Calculated properties

Br3 Cl3 Cs2 Li4 [I222] | GGA-PBEsol (remark: doubtful) | hole mass (harmonic mean over directions): 2.066 m_e
InAl4P4As [R3m] | SCAN | hole mass (harmonic mean over directions): 0.362 m_e
Pt2 Si2 Ti1 Zr1 [P$\bar{4}$m2] | GGA-PBEsol | hole mass (harmonic mean over directions): 0.609 m_e | shear modulus (Hill average): 70.48 GPa | Young's modulus (Hill average): 186.2 GPa | elastic constant C11: 279.3 GPa | elastic constant C12: 101.7 GPa
Mg2 Nb2 O7 [C2/m] | vdW-DF-cx | hole mass (harmonic mean over directions): 1.532 m_e